DFT results

rock-salt SnSe in Fm-3m | PBEsol | cell parameter a: 5.941 Å | density: 6.263 g cm⁻³ | avg. NN distance rNN: 2.970 Å | average bond length from Sn to its 6 closest atoms: 2.970 Å; vs observed: a = 6.023 Å (NaCl type); SnSe (Pnma): density 6.18 g/cm³ (theoretical (fully dense) density)
InGaZnO4 in R3m, gallium-site cadmium, substituted fraction x = 1/4 | PBEsol | cell parameter a: 3.363 Å | c lattice constant: 25.85 Å | average distance from the dopant site to its 5 nearest neighbors: 2.140 Å | relative change in mean atomic volume: 2.945 %